Calculated properties

We ran vdW-DF on Rh5CoAl4 (P4/mmm) and found that its net magnetic moment is 0.28 μB/atom. We ran BLYP on the neutral Sc_Tl defect (site 2 of 2) in rhombohedral RbScTl2I6 (#146) (30-atom simulation cell, with respect to the elemental phases) (remark: doubtful: it includes the strain energy of another functional's geometry) and found that its formation energy is 0.15 eV.